compound, symmetry, functional, result
Ga2In2N5Y, "Immm, No. 71", r²SCAN, "density 7.425 g/cc; ⟨d_NN⟩ 2.199 Å; lattice parameter along the a axis 3.177 Å; cell parameter along the b axis 4.671 Å; lattice constant c 15.91 Å; ⟨d_NN⟩ (Y site, 6-fold coordination) 2.367 Å"
SeTi2, "P63/mmc, No. 194", r²SCAN, "density 5.513 g/cc; ⟨d_NN⟩ 2.592 Å; lattice parameter along the a axis 3.284 Å; lattice constant c 11.27 Å; ⟨d_NN⟩ (Ti site, 6-fold coordination) 2.710 Å"
mercury(II) cyanamide (HgCN2), "R-3m, No. 166", r²SCAN, "density 7.034 g/cc; ⟨d_NN⟩ 1.533 Å; lattice parameter along the a axis 3.673 Å; lattice constant c 14.59 Å; ⟨d_NN⟩ (Hg site, 6-fold coordination) 2.436 Å"
OP8Se11, "P1, No. 1", r²SCAN+D3(BJ), "density 3.850 g/cc; ⟨d_NN⟩ 2.190 Å; lattice parameter along the a axis 4.439 Å; cell parameter along the b axis 9.852 Å; lattice constant c 11.18 Å; ⟨d_NN⟩ (O site, 2-fold coordination) 1.661 Å"